Relaxed structures from a DFT study of Mg substituting for Al at the coincidence interface of Al-terminated θ-CuAl2(001) with TiN(001)

They can include metastable forms and reference structures, such as a clean host or a free molecule. Learned potentials proposed many of the starting structures, and made any amorphous part.

A periodic cell (Al47Cu24MgN32Ti32), relaxed in r2SCAN with the first 28 atoms held:
136
Lattice="6.0007 6.0007 0 -6.0007 6.0007 0 0 0 23.5933" pbc="T T T"
N 0.002 0.001 19.098
Ti 1.493 1.511 19.114
N -2.999 3.001 19.098
N 0.002 3.002 19.076
N 3.002 3.002 19.098
Ti -4.49 4.511 19.114
Ti -1.49 4.492 19.114
Ti 1.511 4.511 19.114
N -2.999 6.002 19.076
N 0.002 6.002 19.098
N 3.002 6.002 19.076
Ti -1.508 7.493 19.114
Ti 1.493 7.511 19.114
Ti 4.493 7.493 19.114
N 0.002 9.002 19.076
Ti -1.49 10.494 19.114
Cu 0.002 0.001 21.013
Cu -2.999 3.001 21.013
Cu 3.002 3.002 21.013
Cu 0.002 6.002 21.013
Al 0.997 2.007 22.212
Al -0.994 3.996 22.212
Al -3.994 5.007 22.212
Al 2.007 5.007 22.212
Al -2.004 6.997 22.212
Al 3.997 6.997 22.212
Al 0.997 8.007 22.212
Al -0.994 9.998 22.212
Al -0.95 2.036 1.014
Al 0.96 3.951 1.011
Al -2.037 5.037 1.019
Al 3.964 5.038 1.014
Al -3.95 6.955 1.007
Al 2.049 6.956 1.012
Al -0.948 8.037 1.014
Al 0.96 9.95 1.01
Cu -5.99 5.992 2.212
Cu 0.01 5.991 2.222
Cu -2.992 8.992 2.214
Cu 3.008 8.992 2.223
Al 0.972 2.023 3.398
Al -0.953 3.954 3.409
Al -3.952 5.023 3.406
Al 2.048 5.023 3.408
Al 3.972 6.95 3.403
Al -2.027 6.95 3.401
Al 0.975 8.02 3.416
Al -0.954 9.956 3.397
Cu 0.012 5.982 4.627
Cu -2.989 8.982 4.61
Cu 3.015 8.982 4.626
Cu 0.013 11.986 4.609
Al -0.945 2.02 5.819
Al 0.971 3.939 5.818
Al -2.021 5.011 5.828
Al 3.969 5.024 5.801
Al -3.937 6.933 5.796
Al 2.062 6.934 5.821
Al -0.937 8.02 5.81
Al 0.973 9.934 5.807
Cu -5.978 5.98 7.021
Cu -2.987 8.97 7.022
Cu 0.027 5.972 7.051
Cu 3.023 8.967 7.051
Al 0.947 2.043 8.123
Al -3.926 5.026 8.133
Al -2.04 6.913 8.13
Al -0.896 9.892 8.077
Al -0.941 3.934 8.166
Al 2.085 5.021 8.169
Al 3.967 6.902 8.166
Al 0.988 8.005 8.158
Cu -5.933 6.037 9.494
Cu -3.053 8.917 9.494
Cu -0.009 5.991 9.562
Cu 2.995 8.993 9.561
Mg 4.352 4.633 10.66
Al -1.401 1.602 10.763
Al 1.381 4.385 10.763
Al -1.588 4.573 10.774
Al 1.542 7.444 10.777
Al -4.478 7.463 10.79
Al -1.473 7.542 10.767
Al 1.443 10.457 10.766
N 1.493 1.497 12.749
N -1.512 4.502 12.743
N 1.484 4.5 12.741
N -1.511 7.502 12.742
N 1.492 7.5 12.742
N 4.491 7.508 12.741
N 1.49 10.503 12.742
Ti -0.007 2.997 12.849
N 4.484 4.507 12.774
Ti -3.014 6.004 12.848
Ti 3.016 3.025 12.856
Ti -0.007 6.004 12.851
Ti 2.995 5.997 12.867
Ti 5.966 5.975 12.855
Ti -0.024 9.015 12.851
Ti 2.988 8.999 12.852
Ti -1.504 1.506 14.874
Ti 1.494 1.499 14.875
N -0.007 3.001 14.899
N 2.994 3.001 14.898
Ti -1.509 4.503 14.873
Ti 1.487 4.498 14.875
Ti 4.492 4.501 14.896
N -3.007 6.001 14.896
N -0.007 6.001 14.896
N 2.992 6.002 14.899
N 5.995 6.002 14.898
Ti -1.508 7.499 14.874
Ti 1.491 7.502 14.877
N -0.007 9.001 14.893
N 2.994 9.002 14.896
Ti 1.495 10.503 14.874
Ti -0.001 0.001 17.01
N 1.496 1.503 17.038
Ti -3.002 3.002 17.007
Ti 0 3 17.005
Ti 2.997 3 17.01
N -4.501 4.503 17.038
N -1.501 4.5 17.038
N 1.499 4.503 17.038
N 4.5 4.5 17.047
Ti -3.002 6.001 17.003
Ti -0.003 6 17.008
Ti 2.998 6.002 17.003
N -1.504 7.5 17.038
N 1.495 7.504 17.038
N 4.497 7.5 17.038
Ti 0 9.001 17.005
Cu -2.997 3.001 23.42
Cu -5.998 5.999 23.414
Cu 0.002 5.999 23.419
Cu -2.997 9.001 23.415

A slab (Al47Cu24MgN32Ti32), relaxed in r2SCAN with the first 28 atoms held:
136
Lattice="6.0007 6.0007 0 -6.0007 6.0007 0 0 0 34.26" pbc="T T F"
N 0.001 3.001 12.831
N -2.999 6.002 12.831
N 3.002 6.001 12.831
N 0.001 9.002 12.831
N 0.001 0.001 12.852
Ti 1.492 1.51 12.868
N -2.999 3.001 12.852
N 3.002 3.001 12.852
Ti -4.491 4.51 12.868
Ti -1.49 4.492 12.868
Ti 1.51 4.51 12.868
N 0.001 6.001 12.852
Ti -1.508 7.493 12.868
Ti 1.492 7.511 12.868
Ti 4.493 7.492 12.868
Ti -1.49 10.493 12.868
Cu 0.001 0.001 14.768
Cu -2.999 3.001 14.768
Cu 3.002 3.001 14.768
Cu 0.001 6.001 14.768
Al 0.996 2.006 15.966
Al -0.994 3.996 15.966
Al -3.994 5.006 15.966
Al 2.007 5.006 15.966
Al -2.004 6.997 15.966
Al 3.997 6.996 15.966
Al 0.996 8.007 15.966
Al -0.994 9.997 15.966
N -1.5 1.501 6.492
N 1.501 1.501 6.493
N -4.5 4.501 6.492
N -1.499 4.501 6.493
N 1.501 4.501 6.492
N 4.501 4.501 6.493
N -1.499 7.502 6.492
N 1.501 7.502 6.493
Ti 0.001 0.001 6.655
Ti -3 3.001 6.655
Ti 0.001 3.001 6.654
Ti 3.001 3.001 6.656
Ti -3 6.001 6.654
Ti 0.001 6.001 6.655
Ti 3.001 6.001 6.654
Ti 0.001 9.002 6.654
N 0.001 0.001 8.643
N -3 3.001 8.643
N 0.001 3.001 8.63
N 3.001 3.001 8.643
N -2.999 6.001 8.63
N 0.001 6.001 8.643
N 3.001 6.001 8.63
N 0.001 9.002 8.63
Ti -1.5 1.5 8.662
Ti 1.501 1.502 8.662
Ti -4.499 4.502 8.662
Ti -1.499 4.5 8.662
Ti 1.501 4.502 8.662
Ti 4.502 4.501 8.662
Ti -1.5 7.501 8.662
Ti 1.501 7.502 8.661
Ti 0.001 3.001 10.744
Ti -2.999 6.001 10.745
Ti 3.001 6.001 10.745
Ti 0.001 9.002 10.745
Ti 0.001 0.001 10.751
N 1.5 1.502 10.803
Ti -2.999 3.001 10.752
Ti 3.002 3.001 10.751
N -4.498 4.503 10.803
N -1.497 4.5 10.802
N 1.503 4.503 10.803
Ti 0.001 6.001 10.752
N -1.501 7.5 10.803
N 1.5 7.503 10.802
N 4.5 7.5 10.803
N -1.497 10.5 10.803
Cu -2.999 3.001 17.173
Cu 3.002 3.001 17.175
Cu -5.999 6.001 17.175
Cu 0.002 6.001 17.173
Al -0.949 2.045 18.354
Al 0.956 3.955 18.354
Al -2.045 5.045 18.352
Al 3.959 5.043 18.356
Al -3.955 6.961 18.357
Al 2.047 6.958 18.351
Al -0.951 8.047 18.353
Al 0.953 9.956 18.354
Cu 0.001 0.001 19.573
Cu -2.998 3.002 19.564
Cu 0.001 6 19.564
Cu -2.997 9.002 19.573
Al 0.964 2.039 20.748
Al -0.955 3.959 20.736
Al -3.961 5.039 20.739
Al 2.041 5.038 20.739
Al -2.037 6.964 20.739
Al 3.965 6.963 20.738
Al 0.963 8.04 20.737
Al -0.956 9.963 20.748
Cu -2.998 2.999 21.946
Cu 0.002 6.002 21.945
Cu 3.003 3.003 21.961
Cu -5.998 6.002 21.962
Al -2.037 5.04 23.135
Al 2.055 6.95 23.142
Al -0.954 8.048 23.144
Al 0.959 9.958 23.145
Al -0.956 2.034 23.154
Al 0.97 3.961 23.154
Al 3.975 5.031 23.163
Al -3.963 6.968 23.156
Cu 0.017 5.999 24.331
Cu 3.008 8.989 24.334
Cu -5.991 5.998 24.367
Cu -2.992 8.995 24.366
Al 0.958 2.048 25.541
Al -0.935 3.943 25.484
Al -3.925 5.039 25.486
Al 2.08 5.051 25.529
Al -2.038 6.929 25.483
Al 3.956 6.926 25.534
Al 0.951 8.056 25.499
Al -0.977 9.985 25.564
Cu -5.958 6.023 26.824
Cu 0.011 6.009 26.773
Cu -3.018 8.965 26.821
Cu 3.001 8.992 26.779
Al -3.816 6.821 27.724
Al -0.915 8.061 27.732
Al 0.944 9.917 27.732
Al -0.928 2.095 27.764
Al 0.926 3.953 27.771
Al -1.968 4.976 27.796
Al 2.071 6.931 27.794
Mg 4.033 4.973 28.144

A slab (Al47Cu24MgN32Ti32), relaxed in r2SCAN with the first 28 atoms held:
136
Lattice="6.0007 6.0007 0 -6.0007 6.0007 0 0 0 34.26" pbc="T T F"
N 0.001 3.001 12.831
N -2.999 6.002 12.831
N 3.002 6.001 12.831
N 0.001 9.002 12.831
N 0.001 0.001 12.852
Ti 1.492 1.51 12.868
N -2.999 3.001 12.852
N 3.002 3.001 12.852
Ti -4.491 4.51 12.868
Ti -1.49 4.492 12.868
Ti 1.51 4.51 12.868
N 0.001 6.001 12.852
Ti -1.508 7.493 12.868
Ti 1.492 7.511 12.868
Ti 4.493 7.492 12.868
Ti -1.49 10.493 12.868
Cu 0.001 0.001 14.768
Cu -2.999 3.001 14.768
Cu 3.002 3.001 14.768
Cu 0.001 6.001 14.768
Al 0.996 2.006 15.966
Al -0.994 3.996 15.966
Al -3.994 5.006 15.966
Al 2.007 5.006 15.966
Al -2.004 6.997 15.966
Al 3.997 6.996 15.966
Al 0.996 8.007 15.966
Al -0.994 9.997 15.966
N -1.501 1.501 6.493
N 1.499 1.501 6.494
N -4.501 4.501 6.493
N -1.501 4.501 6.493
N 1.5 4.501 6.493
N 4.5 4.501 6.494
N -1.501 7.502 6.492
N 1.499 7.501 6.494
Ti -0.001 0.001 6.656
Ti -3.001 3.001 6.656
Ti -0.001 3.001 6.654
Ti 3 3.001 6.656
Ti -3.001 6.001 6.654
Ti -0.001 6.001 6.656
Ti 3 6.001 6.654
Ti -0.001 9.002 6.654
N 0 0.001 8.643
N -3.001 3.001 8.643
N -0.001 3.001 8.631
N 3 3.001 8.643
N -3.001 6.001 8.631
N 0 6.001 8.643
N 3 6.001 8.63
N -0.001 9.002 8.63
Ti -1.501 1.5 8.662
Ti 1.5 1.502 8.662
Ti -4.5 4.502 8.662
Ti -1.5 4.5 8.662
Ti 1.5 4.502 8.663
Ti 4.5 4.5 8.662
Ti -1.501 7.501 8.662
Ti 1.5 7.502 8.662
Ti 0 3.001 10.745
Ti -3 6.001 10.745
Ti 3 6.001 10.745
Ti 0 9.002 10.744
Ti 0 0.001 10.752
N 1.499 1.502 10.803
Ti -3.001 3.001 10.752
Ti 3.001 3.001 10.752
N -4.499 4.503 10.803
N -1.498 4.5 10.803
N 1.502 4.503 10.803
Ti 0 6.002 10.752
N -1.502 7.5 10.803
N 1.499 7.503 10.803
N 4.499 7.5 10.803
N -1.498 10.5 10.803
Cu 0.002 0.001 17.172
Cu -3 3.001 17.175
Cu 3 3.001 17.171
Cu 0.001 6.002 17.175
Al 3.953 5.048 18.346
Al -0.955 2.046 18.355
Al 0.955 3.96 18.355
Al -2.048 5.049 18.351
Al -3.957 6.961 18.354
Al 2.044 6.961 18.354
Al -0.953 8.049 18.353
Al 0.952 9.959 18.353
Cu -3.001 3.007 19.571
Cu 3 3.009 19.565
Cu -0.004 6.003 19.571
Cu 5.994 6.003 19.566
Al 0.959 2.042 20.729
Al -0.963 3.967 20.749
Al -3.968 5.047 20.741
Al 2.037 5.045 20.746
Al -2.046 6.971 20.741
Al 3.956 6.968 20.747
Al 0.958 8.044 20.743
Al -0.966 9.97 20.741
Cu -3.006 3.008 21.954
Cu 2.995 3.012 21.951
Cu -0.005 6.008 21.954
Cu 5.991 6.008 21.953
Al -2.054 5.057 23.133
Al 3.952 5.051 23.142
Al -3.962 6.965 23.127
Al 2.033 6.97 23.15
Al -0.97 8.057 23.138
Al 0.945 9.973 23.14
Al -0.97 2.05 23.151
Al 0.953 3.971 23.151
Cu -0.019 6.031 24.345
Cu 2.971 9.022 24.347
Cu 3.029 3.036 24.353
Cu 5.966 5.973 24.355
Mg 0.924 2.076 25.532
Al -1.037 4.04 25.522
Al -3.982 5.078 25.524
Al 2.032 5.058 25.523
Al -2.076 6.985 25.518
Al 3.947 6.973 25.524
Al 0.913 8.088 25.504
Al -0.985 9.986 25.561
Cu -0.028 6.052 26.798
Cu 2.951 9.036 26.801
Cu 2.985 3.039 26.88
Cu 5.97 6.016 26.884
Al -0.982 2.14 27.78
Al 0.862 3.982 27.776
Al 3.866 5.141 27.791
Al -3.847 6.854 27.764
Al 2.027 6.978 27.764
Al -0.947 8.099 27.784
Al 0.892 9.932 27.78
Al -2.001 5.01 27.865

A slab (Al47Cu24MgN32Ti32), relaxed in r2SCAN with the first 28 atoms held:
136
Lattice="6.0007 6.0007 0 -6.0007 6.0007 0 0 0 34.26" pbc="T T F"
N 0.001 3.001 12.831
N -2.999 6.002 12.831
N 3.002 6.001 12.831
N 0.001 9.002 12.831
N 0.001 0.001 12.852
Ti 1.492 1.51 12.868
N -2.999 3.001 12.852
N 3.002 3.001 12.852
Ti -4.491 4.51 12.868
Ti -1.49 4.492 12.868
Ti 1.51 4.51 12.868
N 0.001 6.001 12.852
Ti -1.508 7.493 12.868
Ti 1.492 7.511 12.868
Ti 4.493 7.492 12.868
Ti -1.49 10.493 12.868
Cu 0.001 0.001 14.768
Cu -2.999 3.001 14.768
Cu 3.002 3.001 14.768
Cu 0.001 6.001 14.768
Al 0.996 2.006 15.966
Al -0.994 3.996 15.966
Al -3.994 5.006 15.966
Al 2.007 5.006 15.966
Al -2.004 6.997 15.966
Al 3.997 6.996 15.966
Al 0.996 8.007 15.966
Al -0.994 9.997 15.966
Mg -1.496 10.5 4.315
N -1.499 1.515 6.512
N 1.501 1.501 6.496
N -4.484 4.501 6.511
N -1.499 4.501 6.501
N 1.487 4.501 6.512
N 4.501 4.502 6.486
N -1.499 7.487 6.511
N 1.501 7.502 6.493
Ti 0.03 0.029 6.622
Ti 2.973 2.972 6.622
Ti 2.969 6.033 6.623
Ti 0.034 8.97 6.622
Ti -2.987 3.013 6.659
Ti -0.012 3.014 6.657
Ti -2.986 5.988 6.658
Ti -0.012 5.989 6.659
N 0.001 0.001 8.634
N -2.998 3.002 8.646
N 0 3.002 8.633
N 3.002 3.001 8.634
N -2.998 6 8.633
N 0 6 8.645
N 3.001 6.001 8.623
N 0.001 9.002 8.623
Ti -1.499 10.502 8.6
Ti 1.501 1.501 8.661
Ti -1.499 4.5 8.675
Ti 1.524 4.501 8.663
Ti -1.5 7.524 8.663
Ti 1.501 7.503 8.661
Ti 4.503 7.478 8.663
Ti 1.479 10.504 8.662
Ti -0.001 3.004 10.745
Ti -2.997 5.998 10.745
Ti 2.998 6.004 10.747
Ti 0.005 8.999 10.747
N -1.5 1.5 10.802
N 1.5 1.502 10.8
Ti -2.998 3.003 10.753
Ti 3.002 3.001 10.755
N -4.497 4.503 10.802
N -1.497 4.5 10.807
N 1.503 4.502 10.802
Ti -6 6 10.755
Ti -0.001 6 10.753
N -1.501 7.5 10.802
N 1.5 7.503 10.8
N -1.497 10.5 10.799
Cu 0.001 0.001 17.173
Cu -2.999 3 17.176
Cu 3.002 3.002 17.173
Cu 0.002 6.001 17.177
Al -0.953 2.045 18.357
Al 0.954 3.955 18.357
Al -2.045 5.044 18.355
Al 3.961 5.039 18.358
Al -3.955 6.958 18.355
Al 2.043 6.96 18.359
Al -0.951 8.046 18.356
Al 0.953 9.956 18.356
Cu 0.002 0 19.566
Cu -2.999 3.002 19.568
Cu -0.001 6 19.569
Cu -2.999 8.999 19.568
Al 0.967 2.034 20.746
Al -0.956 3.958 20.748
Al -3.963 5.035 20.746
Al 2.036 5.036 20.744
Al -2.037 6.963 20.747
Al 3.964 6.964 20.742
Al -0.954 9.959 20.74
Al 0.963 8.037 20.759
Cu -2.996 3.002 21.955
Cu -5.998 5.998 21.953
Cu -0.003 5.997 21.957
Cu -2.996 9.001 21.954
Al -0.958 2.037 23.142
Al 0.965 3.96 23.145
Al 3.97 5.033 23.147
Al -2.036 5.036 23.166
Al -3.954 6.957 23.154
Al 2.044 6.956 23.154
Al -0.947 8.045 23.155
Al 0.956 9.947 23.152
Cu 0.003 11.99 24.348
Cu 0.017 5.997 24.36
Cu -2.987 8.999 24.35
Cu 3.005 8.987 24.358
Al 0.941 2.058 25.501
Al -0.956 3.956 25.532
Al -3.949 5.043 25.505
Al 2.076 5.039 25.488
Al 3.966 6.926 25.483
Al -2.041 6.952 25.506
Al 0.937 8.065 25.529
Al -1.011 10.012 25.619
Cu 0.015 0.031 26.79
Cu 2.966 2.987 26.792
Cu 0.018 6.025 26.829
Cu 2.977 8.99 26.824
Al 2.282 6.73 27.665
Al -0.937 2.076 27.772
Al 0.912 3.922 27.766
Al -2.066 5.071 27.784
Al -3.929 6.928 27.785
Al -0.944 8.103 27.762
Al 0.896 9.94 27.757

A slab (Al47Cu24MgN32Ti32), relaxed in r2SCAN with the first 28 atoms held:
136
Lattice="6.0007 6.0007 0 -6.0007 6.0007 0 0 0 34.26" pbc="T T F"
N 0.001 3.001 12.831
N -2.999 6.002 12.831
N 3.002 6.001 12.831
N 0.001 9.002 12.831
N 0.001 0.001 12.852
Ti 1.492 1.51 12.868
N -2.999 3.001 12.852
N 3.002 3.001 12.852
Ti -4.491 4.51 12.868
Ti -1.49 4.492 12.868
Ti 1.51 4.51 12.868
N 0.001 6.001 12.852
Ti -1.508 7.493 12.868
Ti 1.492 7.511 12.868
Ti 4.493 7.492 12.868
Ti -1.49 10.493 12.868
Cu 0.001 0.001 14.768
Cu -2.999 3.001 14.768
Cu 3.002 3.001 14.768
Cu 0.001 6.001 14.768
Al 0.996 2.006 15.966
Al -0.994 3.996 15.966
Al -3.994 5.006 15.966
Al 2.007 5.006 15.966
Al -2.004 6.997 15.966
Al 3.997 6.996 15.966
Al 0.996 8.007 15.966
Al -0.994 9.997 15.966
Mg -4.497 4.503 4.314
N -1.499 1.5 6.493
N 1.501 1.515 6.512
N -4.5 4.5 6.486
N -1.483 4.501 6.512
N 1.501 4.5 6.5
N 4.487 4.5 6.512
N -1.499 7.501 6.494
N 1.501 7.487 6.512
Ti -0.03 0.03 6.621
Ti -2.968 2.97 6.62
Ti -2.969 6.03 6.622
Ti -0.028 8.972 6.622
Ti 0.014 3.013 6.658
Ti 2.989 3.013 6.659
Ti 0.013 5.988 6.659
Ti 2.989 5.988 6.658
N 0.001 0 8.634
N -2.999 3 8.634
N 0.002 3.001 8.633
N 3 3.002 8.645
Ti -4.499 4.501 8.599
N -2.999 6.001 8.622
N 0.002 6 8.645
N 3.001 6 8.634
N 0.001 9.001 8.622
Ti -1.5 1.5 8.66
Ti -1.522 4.501 8.662
Ti 1.502 4.502 8.675
Ti -4.499 7.479 8.663
Ti -1.5 7.5 8.663
Ti 1.501 7.524 8.662
Ti -1.477 10.501 8.663
Ti 0.003 3.003 10.745
Ti -2.998 6.002 10.746
Ti 3 5.999 10.745
Ti -0.001 9 10.747
Ti 0 0.001 10.756
N 1.499 1.503 10.803
Ti -2.998 3.001 10.757
Ti 2.999 3.003 10.752
N -4.498 4.503 10.799
N -1.497 4.499 10.802
N 1.503 4.503 10.808
Ti 0.002 5.999 10.753
N -1.501 7.5 10.8
N 1.5 7.503 10.802
N 4.5 7.5 10.8
N -1.498 10.5 10.802
Cu 0.001 0 17.173
Cu -2.999 3 17.176
Cu 3.002 3.001 17.174
Cu 0.002 6 17.177
Al -0.952 2.045 18.356
Al 0.955 3.954 18.358
Al -2.045 5.045 18.355
Al 3.961 5.039 18.357
Al -3.955 6.958 18.355
Al 2.043 6.959 18.359
Al -0.951 8.045 18.356
Al 0.953 9.956 18.356
Cu -2.998 3.001 19.567
Cu -5.999 6.001 19.565
Cu -0.001 6 19.569
Cu -2.998 8.998 19.568
Al 0.968 2.033 20.746
Al -0.955 3.957 20.748
Al -3.963 5.034 20.745
Al 2.036 5.035 20.744
Al -2.037 6.961 20.747
Al 3.965 6.963 20.741
Al -0.953 9.957 20.739
Al 0.964 8.036 20.76
Cu -2.994 3 21.955
Cu -0.002 5.995 21.958
Cu -2.995 8.999 21.955
Cu 0.003 11.997 21.952
Al -0.956 2.036 23.141
Al 0.967 3.959 23.146
Al 3.97 5.031 23.147
Al 0.956 9.945 23.15
Al -2.034 5.034 23.166
Al -3.954 6.955 23.153
Al 2.045 6.955 23.154
Al -0.946 8.043 23.157
Cu 0.003 11.987 24.346
Cu 0.018 5.994 24.362
Cu -2.987 8.996 24.351
Cu 3.005 8.986 24.356
Al 0.94 2.053 25.5
Al -0.955 3.954 25.533
Al -3.947 5.043 25.503
Al 2.077 5.037 25.493
Al 3.966 6.924 25.479
Al -2.038 6.95 25.508
Al 0.938 8.062 25.53
Al -1.012 10.008 25.619
Cu 0.013 0.027 26.788
Cu 2.966 2.982 26.793
Cu 0.024 6.021 26.834
Cu 2.977 8.993 26.82
Al 2.288 6.734 27.665
Al -0.948 2.064 27.776
Al 0.904 3.907 27.762
Al -2.065 5.073 27.783
Al -3.932 6.925 27.785
Al -0.942 8.1 27.763
Al 0.896 9.94 27.756
